Computed values

- PmNi₃Ge₂ (P6/mmm): DFT (r2SCAN) volume per atom 15.2 Å³/atom
- Ca₂VO₃ (P-3m1): r²SCAN+U D_calc 4.03 g/cm^3, E_compound − E_competing phases 27 meV atom⁻¹
- Ga₁₁Ti₂V₁₁O₄₈ (P1): r²SCAN with the gap of HSE06, with independent particles extinction coefficient k of the film at 193 nm 1.19
- BP (R3m), temperature: 300: Boltzmann equation in r²SCAN κl,avg at T = 300 K (r²SCAN) 380.8 W/(m·K), smallest principal value of the lattice thermal conductivity tensor at 300 K from the Boltzmann transport equation with r²SCAN 318.89 W/(m·K), highest-to-lowest directional ratio of lattice thermal conductivity κl at 300 K obtained by solving the BTE with r2SCAN force constants 1.29, average relative linewidth ⟨Γ/ω⟩ at 300 K from the r2SCAN phonon Boltzmann equation 0.15 %, off-diagonal share of the lattice thermal conductivity at 300 K from r2SCAN Boltzmann transport 0.04 %; vs lab value: BP (F-43m): thermal conductivity = 490 W/(m K)